First-principles data

According to rev-vdW-DF2, the band of the symmetric C-H stretch of CH3 bonded to C (2 modes per cell) at the reacting site after the step Ru(dmbd)(CO)3 → Ru(dmbd)(CO)2* + CO* (dmbd = 2,3-dimethylbutadiene) on Al(111) (clean) (in-plane cell area of 1.1 nm²) (remark: such values missed their lab check in r2SCAN+rVV10; the product may have lower forms) has an intensity-weighted mean harmonic frequency of 2925 cm-1. At the LAK on r2SCAN geometries level, a Zn atom (bonded to 4 O; 2.93 Å from the defect) at interstitial H (charge -1; as H on metal; nearest metals Zn at 1.6 Å, Zn at 1.7 Å, Ga at 2.5 Å, Zn at 2.9 Å and Zn at 2.9 Å) in a-Ga-Zn-O (cation ratio Ga:Zn = 1:2) (remark: such values missed their lab check; a learned potential made the glass; usually not the lowest form at this charge; includes a lasting rearrangement of the glass) shows a ⁶⁷Zn quadrupole coupling C_Q (eQV_zz/h) of 14.4 MHz. According to r2SCAN ΔSCF on HSE06 geometries, an O atom (bonded to 2 Hf at 1.89 to 2.06 Å with an angle of 132°; 3.4 Å from the defect's centre; 3.2 Å into the amorphous HfO2 from the SiO2/HfO2 interface nearest the channel's lower face) at interstitial H (charge -1; 3.7 Å into the amorphous HfO2 from the SiO2/HfO2 interface nearest the channel's lower face) in a stack of HfO2/SiO2/Si(110) (remark: atoms' shifts narrowly missed their lab check; one small model of the interface; includes a wider rearrangement of the stack) has an EB(O 1s, with defect) − EB(O 1s, same atom without defect) of -0.06 eV. According to RPBE on rescaled r2SCAN geometries, He trapped at a vacancy in W (Pm-3n) (the lowest of the inequivalent W sites, He next to 14 W, including the vacancy's formation, He taken from He gas) (remark: not checked against measurements) has a solution energy E_sol excluding zero-point energy of 5.40 eV and a ZPE-corrected solution energy (ZPE from r2SCAN) of 5.48 eV.